First-principles data

interstitial H near the interface of amorphous HfO2 on amorphous SiO2, 1.8 Å into the amorphous HfO2 from interface 1, bonded to 1 O at charge +1, bonded to 2 Hf at charge -1
functional: hybrid DFT (HSE06)
remark: one site in one model; a metastable level; the H stays a proton, with its electrons on the stack's own atoms; not converged with the cell's size; its depth differs with its charge; this method missed its lab check; includes rebonding
vertical level above valence band of amorphous HfO2 (charge 0 to +1): 3.07 eV
relaxation energy after the vertical transition (charge 0 to +1): 1.82 eV
mass-weighted displacement ΔQ between the charge states (+1/0): 19.6 amu^½ Å

O_i near the a-HfO2/a-Al2O3 interface, d = 5.5 Å from interface 1 into a-Al2O3, first shell: 1 Al / 1 O (charge +1), 3 Al (charge -2)
functional: hybrid DFT (HSE06)
remark: one site in one model; this method missed its lab check; includes rebonding
vertical level above valence band of amorphous HfO2 (charge +1 to 0): 3.35 eV
relaxation energy after the vertical transition (charge +1 to 0): 2.29 eV
mass-weighted displacement ΔQ between the charge states (+1/0): 5.6 amu^½ Å